{"compound": "Si: silicon with 1 C and 3 O added, and 1 Si removed, structure 7a3311", "method": "PBEsol", "net change in energy since the start [eV]": -0.43}
{"compound": "SiO2: α-quartz with 1 C and 2 H added, in charge state +2, structure 6ff23d", "method": "PBEsol", "net change in energy since the start [eV]": -0.06}